Simulation summary

Task: estimate the r²SCAN result for Sn2Pd5La (Immm, orthorhombic).
Answer: calculated fundamental gap including spin–orbit effects 0.00 eV

Q: What does r²SCAN give for GaTi2HfC (P4/mmm, tetragonal)?
A: The density is 7.69 g/cm3.